| compound | symmetry | case | theory | surface energy σ [J m⁻²] |
|---|---|---|---|---|
| Hf₄AlC₃ | P6₃/mmc | (10-12) facet | r²SCAN | 2.4 |